* Al2InScN4 in C2/m, cadmium dopant on an aluminum site, 1 in 8: HSE (remark: doubtful) total spin moment ms of the cell 0.250 Bohr magnetons, maximum spin magnetic moment on a single atom 0.059 Bohr magnetons
* VBiMnO5 in P-1, tin dopant on a vanadium site, 1 in 4: r2SCAN+rVV10 total spin moment ms of the cell 1 Bohr magnetons, maximum spin magnetic moment on a single atom 4.218 Bohr magnetons
* InGaF6 in P-31c, neutral In vacancy, 48-atom cell: r2SCAN+D3(BJ)-ATM total spin moment ms of the cell 3 Bohr magnetons, maximum spin magnetic moment on a single atom 0.480 Bohr magnetons
* hexagonal delafossite CuScO2, platinum dopant on a copper site, 1 in 8: GGA-PBEsol (remark: doubtful: the moment doesn't fit the electron count, so bands are partly filled on this k-mesh) total spin moment ms of the cell 0.875 Bohr magnetons, maximum spin magnetic moment on a single atom 0.219 Bohr magnetons